Calculated properties

[DFT (r2SCAN)] oxygen vacancy with an added hydrogen atom near the interface of amorphous SiO2 deposited on β-Ga2O3(-201), 1.0 Å deep, β-Ga2O3 side of interface 1 (remark: one site in one model; a metastable level in HSE06; the passivant doesn't stay bonded at the defect; the defect moves or rebonds away from this site; a nearby site is lower; a lower state of another sort isn't counted; includes a wider rearrangement of the stack; its depth differs with its charge; the same calculation in HSE06 missed its lab check): ε(+3/+2) − E_VBM(β-Ga2O3) = 1.77 eV